compound & symmetry & method & remark & energy relative to the composition-weighted average of Zr2In and Zr2Al in their P63/mmc forms [meV/atom] \\
\hline
orthorhombic Zr4AlIn & Amm2 & AM05 & doubtful: it includes the strain energy of another functional's geometry & 9.308 \\